Compound & Space group & Case & Functional & Remark & Result \\
\hline
Ta$_{4}$Nb & No. 87 & - & DFT-HSE06 & - & near-Fermi-level density of states (DOS, window half-width ≈ 0.2 eV) 1.093 states/eV per atom \\
fluorite-type PtSn$_{2}$ & - & - & DFT-PBEsol & - & near-Fermi-level density of states (DOS, window half-width ≈ 0.2 eV) 0.348 states/eV per atom; average Fermi velocity 8.784 10⁵ m/s \\
Nb$_{5}$Mo$_{4}$Al & No. 123 & - & DFT-r2SCAN & - & near-Fermi-level density of states (DOS, window half-width ≈ 0.2 eV) 0.523 states/eV per atom \\
BaAgSi & - & (11$\bar{2}$0)-oriented film, roughly 11 angstroms thick, using the ordered phase's crystallographic axes, outermost silver atoms replaced by gold & vdW-DF3-opt1 & - & near-Fermi-level density of states (DOS, window half-width ≈ 0.2 eV) 0.843 states/eV per atom \\
(001)-oriented HfTa$_{5}$Mo$_{6}$ surface & No. 71 & 6.8-Å-thick slab & DFT-r2SCAN & - & near-Fermi-level density of states (DOS, window half-width ≈ 0.2 eV) 0.991 states/eV per atom \\
(110)-oriented Mg$_{2}$AuAg surface & No. 225 & 6.9-Å-thick slab & DFT-r2SCAN & doubtful & near-Fermi-level density of states (DOS, window half-width ≈ 0.2 eV) 0.380 states/eV per atom \\
YMnGe & - & (001) film, about 14 Å thick (on the ordered crystal's own axes) & LDA (VWN) & - & near-Fermi-level density of states (DOS, window half-width ≈ 0.2 eV) 0.637 states/eV per atom; electron spin polarization in an energy window around E$_{F}$ -43.60 %; maximum site-projected spin moment 1.962 μB \\
(10$\bar{1}$1)-oriented Co$_{2}$PdNi$_{2}$ surface & No. 166 & 8.8-Å-thick slab & DFT-r2SCAN & - & near-Fermi-level density of states (DOS, window half-width ≈ 0.2 eV) 1.004 states/eV per atom; electron spin polarization in an energy window around E$_{F}$ -69.94 %; maximum site-projected spin moment 2.096 μB \\
(100)-oriented Y$_{8}$Al surface & No. 139 & 10.4-Å-thick slab & AM05 & - & near-Fermi-level density of states (DOS, window half-width ≈ 0.2 eV) 1.702 states/eV per atom \\
Mn5Co6Si & Immm & (001) surface, 11.9 Å film & DFT-HSE06 & - & near-Fermi-level density of states (DOS, window half-width ≈ 0.2 eV) 0.308 states/eV per atom; electron spin polarization in an energy window around E$_{F}$ -6.08 %; maximum site-projected spin moment 3.983 μB \\
InGa$_{4}$Bi & - & (11$\bar{2}$0)-oriented film, ca. 7 Å thick, outermost gallium exchanged for zinc & DFT-HSE06 & - & near-Fermi-level density of states (DOS, window half-width ≈ 0.2 eV) 0.430 states/eV per atom \\
Ta2WMo2S10 & Cm & sheet, 2 layers & rev-vdW-DF2 & - & near-Fermi-level density of states (DOS, window half-width ≈ 0.2 eV) 0.344 states/eV per atom \\